At the r2SCAN level, trigonal CaZrSeO6 (P312, #149) (biaxially strained by -1.6% in the (11-20) plane) shows a conduction-band effective mass of 0.57 m₀.

At the rev-vdW-DF2 level, trigonal manganese disulphide (P-3m1, #164) shows a DOS near E_F (about ±0.2 eV) of 0.505 states/eV per atom, a Fermi-surface average of v_F of 2.501 10⁵ m/s, a spin polarization around the Fermi energy of -25.21 %, a maximum local spin moment of 2.736 μ_B, a MCA energy (positive for easy-axis anisotropy) of -0.033 meV atom⁻¹ and a MAE density (easy axis if positive) of -0.310 MJ/m³. In experiments on MnS2 (pyrite, Pa-3), the ordered moment is 5 μB (for Mn).

According to HSE06, Na2TeF6 (P-31m) (P-31m order with 67% unlike pairs) has a computed bandgap of 5.40 eV.

According to r2SCAN, δ-AuSn (+0.75% axial strain in the [0001] direction) has a DOS near E_F (about ±0.2 eV) of 0.319 states/eV per atom and a Fermi-surface average of v_F of 12.01 10⁵ m/s.

At the r²SCAN-L level, tetragonal BaRu2SiP (I4mm, #107) shows a volume of 20.3 A^3/atom.

According to SevenNet-l3i5 (machine-learned potential), rhombohedral Ru3Sn4 (R-3m, #166) has a G_H of 21.70 GPa, a Young's modulus E in the Hill approximation of 61.32 GPa, an elastic tensor component C11 of 150.0 GPa, an elastic tensor component C12 of 110.8 GPa, an elastic tensor component C13 of 95.63 GPa and an elastic tensor component C33 of 151.5 GPa.

According to PBEsol, orthorhombic CdSnBi2 (Pmmn, #59) has a ΔE_f of 0.04 eV/atom.

According to r²SCAN+SOC, trigonal Ba3SrFe2S9 (P3m1, #156) (remark: not the ground state) has a net spin moment of 0.01 Bohr magnetons per atom.